Within r2SCAN+rVV10, Gd₂CBr₂ [#166] is found to have a volume of 24.3 Å³/atom. Within r2SCAN+rVV10, SrPd2Zn2 [I4/mmm] is found to have a formation energy of -0.57 eV/atom. NaBeP [P-6m2] was studied in HSEsol, where its net magnetic moment equals 0.00 μB/atom. Within r²SCAN, CaLaAg [#62] is found to have a volume of 30.3 Å³/atom. Within r²SCAN, LuMgAu2 [Fm-3m] is found to have a density of 12.56 g/cm³, an energy above competing phases of -27 meV/atom, a cohesive energy of 4.02 eV/atom and a states at Fermi level of 0.42 per eV per atom. Hf2TaCo2Si3 [Cmcm] was studied in GGA-PBE, where its formation energy equals -0.79 eV/atom. Within r²SCAN, NbPtBe [#62] is found to have a calculated band gap of 0.00 eV. ScNiC₂ [#38] was studied in r²SCAN, where its calculated band gap equals 0.00 eV. BaCaCl₄ [#15] (compare: mixture) was studied in LDA, where its volume in LDA equals 27.76 Å³ per atom and its formation energy in LDA equals -2.708 eV per atom. K₃Co₂F₇ [#139] was studied in r2SCAN+U, where its volume equals 14.6 Å³/atom. Y₃Pt₂ [#127] was studied in r²SCAN, where its density equals 9.18 g/cm³, its energy above competing phases equals 29 meV/atom, its cohesive energy equals 5.85 eV/atom and its states at Fermi level equals 0.54 per eV per atom. Within r²SCAN, Ba₂ThSb₄ [#166] is found to have a density of 6.26 g/cm³, an energy above competing phases of 86 meV/atom, a cohesive energy of 3.92 eV/atom and a states at Fermi level of 0.12 per eV per atom. Within HSE, TlMgBr3 [Pnma] is found to have a calculated band gap of 4.07 eV. Within HSE, Cu₂HfS₂Cl₂ [#164] is found to have a calculated band gap of 0.34 eV. Mg₅ZnAs₄ [#156] was studied in r2SCAN+rVV10, where its calculated band gap equals 1.04 eV. CuZnMnVSe₄ [#82] was studied in r2SCAN+rVV10, where its formation energy equals -0.69 eV/atom. CsAu5S4 [P2/m] was studied in HSEsol, where its calculated band gap equals 2.09 eV. Within HSE, GaSiBr₃ [#11] is found to have a calculated least direct gap of 1.55 eV. Within GGA-PBE, double perovskite NaLa₂OsO₆ is found to have a density of 7.05 g/cm³, an energy above competing phases of -4 meV/atom and a cohesive energy of 6.06 eV/atom. LaScNi₄B₄ [#5] was studied in GGA-PBE, where its density equals 6.23 g/cm³, its energy above competing phases equals 83 meV/atom, its cohesive energy equals 5.71 eV/atom and its states at Fermi level equals 0.55 per eV per atom. ThMnSiN [#129] was studied in r²SCAN, where its volume equals 18.0 Å³/atom. GdNiSi₂ [#63] was studied in r2SCAN+rVV10, where its calculated band gap equals 0.00 eV. half-Heusler UNiSn was studied in r²SCAN, where its density equals 10.50 g/cm³, its energy above competing phases equals -29 meV/atom, its cohesive energy equals 4.83 eV/atom and its states at Fermi level equals 0.17 per eV per atom. La2FeIrO6 [P21/c] was studied in r2SCAN+U, where its largest atomic moment equals 3.91 μB, its magnetisation equals 0.00 T and its lead of parallel spins over the best other order equals -10 meV per magnetic atom.